Calculated properties

- gaseous TeCl2, name: tellurium dichloride: ωB97X-D3(BJ) central atom–ligand distance d(Te–Cl) 2.308 Å, angle between two Te–Cl bonds 98 degrees
- gaseous RhH(CO)⁻, doublet, anion of: carbonylhydridorhodium: ωB97X-D3(BJ) Rh partial atomic charge (Hirshfeld) -0.30 e, H partial atomic charge (Hirshfeld) -0.32 e, Hirshfeld fragment charge of CO -0.38 e, Hirshfeld N_α − N_β for the Rh atom 1.07, Hirshfeld N_α − N_β for the H atom 0.00, Hirshfeld fragment spin population ρ_spin of the carbonyl ligand -0.07
- a-InGaZnO₄ at a low density of 5.53 g/cm³, O atom (bonded to 2 In and 2 Ga at 1.89 to 2.39 Å), melt-quench model no. 5, without defects: DFT (r2SCAN) (remark: such values missed their lab check; a learned potential made the glass) ¹⁷O C_Q 3.24 MHz, quadrupolar asymmetry parameter η_Q 0.28
- adsorbed CHC on the Hf/N-terminated (100) surface of HfN, periodic surface cell of 1.03 square nanometres: optB88-vdW//rev-vdW-DF2 (remark: not checked against measurements; the program warned about an electronic state) mean energy of formation per adsorbate from CH₄(g) and H₂(g) at 1.0 per nm² 2.90 eV, mean energy of formation per adsorbate from CH₄(g) and H₂(g) at 7.8 per nm² 3.13 eV